Simulation summary

compound  symmetry  case  method  remark  result
As2Se3  C2/m  carbon on the selenium site (C_Se), 4i site, CN = 3 (As), mean d = 2.64 Å  r2SCAN+rVV10 with HSE06 band edges  a further charge may be stable; this method missed its lab check  highest stable charge q 0.00 e; lowest value of q among the stable charge states -4 e
cubic ZnTe  -  germanium on the zinc site (Ge_Zn)  DD-RSH-CAM  a further charge may be stable  highest stable charge q 2 e
ordered Ga0.125Al0.875N  Cm  zirconium on the gallium site (Zr_Ga), ordered alloy  r2SCAN with HSE06 band edges  a further charge may be stable; this method missed its lab check  highest stable charge q 1 e; lowest value of q among the stable charge states 0.00 e
alpha-Si3N4  P31c  interstitial iron (Fe_i)  r2SCAN with HSE06 band edges  a lower state may be missing; a further charge may be stable  highest stable charge q 2 e
4H-SiC  P63mc  hafnium on the carbon site (Hf_C), at the 2b Wyckoff position with 4 Si nearest neighbours, average distance 1.88 Å  r2SCAN with HSE06 band edges  -  highest stable charge q 3 e; lowest value of q among the stable charge states -1 e
cubic Y2O3  -  interstitial tungsten (W_i)  r2SCAN with HSE06 band edges  a lower state may be missing; a further charge may be stable  highest stable charge q 6 e; lowest value of q among the stable charge states 0.00 e
ordered Ge0.25Si0.75  P-4m2  sulfur on the germanium site (S_Ge), ordered alloy  r2SCAN with HSE06 band edges  a further charge may be stable; this method missed its lab check  highest stable charge q 2 e; lowest value of q among the stable charge states 0.00 e
alpha-Ga2O3  R-3c  interstitial Mg  HSE  a further charge may be stable; a lower state may be missing; this method missed its lab check  highest stable charge q 2 e; lowest value of q among the stable charge states 0.00 e
ordered In0.75Al0.25As  P-43m  chlorine on the arsenic site (Cl_As), ordered alloy  HSE  a further charge may be stable  highest stable charge q 2 e; lowest value of q among the stable charge states 0.00 e
ferroelectric LiTaO3  R3c  N on O's site  DD-RSH-CAM  a further charge may be stable; this method missed its lab check  highest stable charge q 5 e; lowest value of q among the stable charge states -1 e
hexagonal GeO2  -  tungsten on the germanium site (W_Ge)  DD-RSH-CAM  a further charge may be stable  highest stable charge q 2 e; lowest value of q among the stable charge states 0.00 e
2H-MoS2  P63/mmc  B on S's site  DD-RSH-CAM  -  highest stable charge q 0.00 e; lowest value of q among the stable charge states -1 e
2H-MoSe2  P63/mmc  niobium on the molybdenum site (Nb_Mo)  HSE  this method missed its lab check  highest stable charge q 0.00 e; lowest value of q among the stable charge states -1 e
CaF2  Fm-3m  nitrogen on the fluorine site (N_F)  DD-RSH-CAM  the carriers may be the host's own; a charge may not be stable; a further charge may be stable  highest stable charge q 4 e
Zn2SnO4  P4122  Ag on Sn's site  DD-RSH-CAM  -  highest stable charge q 1 e
β-MoSi2  -  interstitial sodium (Na_i)  DD-RSH-CAM  the carriers may be the host's own; a lower state may be missing; a further charge may be stable; this method missed its lab check  highest stable charge q 1 e; lowest value of q among the stable charge states 0.00 e